Task: estimate the r2SCAN+rVV10 result for V2Se3 (C2/m).
Answer: computed electronic band gap 0.37 eV